Calculated properties

At the r2SCAN+rVV10 level, CsAu3S2 [P-3m1, trigonal] shows a magnetic moment of 0.00 μB/atom.
At the r2SCAN meta-GGA level, ScMg2Rh2 [I4/mmm] shows a magnetic moment of 0.00 μB/atom.
At the r2SCAN meta-GGA level, Rb4Hf4SnO12 [P-3m1, trigonal] shows a magnetic moment of 0.00 μB/atom.
According to r2SCAN meta-GGA, Ti6Co8Be15 [Fm-3m] has a magnetic moment of 0.16 μB/atom.
At the r2SCAN meta-GGA level, NaYMg2S4 [P2/c, monoclinic] shows a magnetic moment of 0.00 μB/atom.
According to r2SCAN meta-GGA, Cu3Au-type Pt3Sn has a magnetic moment of 0.00 μB/atom.
According to r2SCAN meta-GGA, ThSiSeS3 [C2, monoclinic] has a magnetic moment of 0.00 μB/atom.
According to r2SCAN meta-GGA, MoSn15Ge16Si32 [P-4, tetragonal] has a magnetic moment of 0.00 μB/atom.
According to GGA-PBEsol, ZrCoSi [P-62m] has a magnetic moment of 0.00 μB/atom.
At the r2SCAN+rVV10 level, ThSe [I4_1md, tetragonal] shows a magnetic moment of 0.00 μB/atom.
According to r2SCAN+rVV10, CsSc12In11Ta4Se36 [P-1, triclinic] has a magnetic moment of 0.00 μB/atom.
At the r2SCAN+rVV10 level, Ge [P-4m2] shows a magnetic moment of 0.00 μB/atom.
According to r2SCAN meta-GGA, BaCuGe [P6_3/mmc, hexagonal] has a magnetic moment of 0.00 μB/atom.
According to r2SCAN meta-GGA, Tm2ZrNi2 [Pnnm, orthorhombic] (remark: 4f moments left out) has a magnetic moment of 0.00 μB/atom.
According to r2SCAN+U, Cu2As2O7 [C2/c] has a magnetic moment of 0.00 μB/atom.
At the r2SCAN meta-GGA level, HfCu6Ga6 [Immm, orthorhombic] shows a magnetic moment of 0.00 μB/atom.
According to r2SCAN meta-GGA, Ca7Al4Ge6 [Cmmm, orthorhombic] has a magnetic moment of 0.00 μB/atom.
According to r2SCAN+rVV10, Mg2GeTe4 [I-4] has a magnetic moment of 0.00 μB/atom.
At the HSE06 hybrid DFT level, quadruple perovskite BiMn7O12 [C2/m, monoclinic] (remark: the magnetic order is undecided) shows a magnetic moment of 1.40 μB/atom.
At the r2SCAN meta-GGA level, Ba2Sr2NiFeMo2O12 [Pmmm, orthorhombic] shows a magnetic moment of 0.10 μB/atom.
According to r2SCAN meta-GGA, KGa2Mo6N9 [P-6c2] has a magnetic moment of 0.00 μB/atom.
According to HSEsol, ZnGaF5 [C2/c] has a magnetic moment of 0.00 μB/atom.
At the r2SCAN meta-GGA level, Sr8O7(O2) [R-3m, rhombohedral] shows a magnetic moment of 0.00 μB/atom.
At the r2SCAN meta-GGA level, Sc2TiC2 [P-3m1, trigonal] (remark: the magnetic order is undecided) shows a magnetic moment of 0.07 μB/atom.
According to r2SCAN+U, RbBaBiF6 [Cc, monoclinic] has a magnetic moment of 0.00 μB/atom.
At the rev-vdW-DF2 level, BiSeBr [P-3m1] shows a magnetic moment of 0.00 μB/atom.
At the HSE06 hybrid DFT level, W12O35S [P4mm, tetragonal] shows a magnetic moment of 0.00 μB/atom.
According to r2SCAN meta-GGA, ScHf2Ti6N9 [R-3, rhombohedral] has a magnetic moment of 0.00 μB/atom.
At the r2SCAN meta-GGA level, Zr3InN [Pm-3m, cubic] shows a magnetic moment of 0.00 μB/atom.
According to r2SCAN meta-GGA, Dion–Jacobson layered perovskite CsBa2Nb3O10 has a magnetic moment of 0.00 μB/atom.
At the r2SCAN meta-GGA level, SnNb3O6 [P63/mcm] shows a magnetic moment of 0.00 μB/atom.
According to r2SCAN meta-GGA, WTc2Ge [Fm-3m, cubic] has a magnetic moment of 0.00 μB/atom.